DFT results

r2SCANh run on Li₂Ni₅MnO₈ (space group P4₁22, No. 91) finished: formation energy from the elements = -1.73 eV atom⁻¹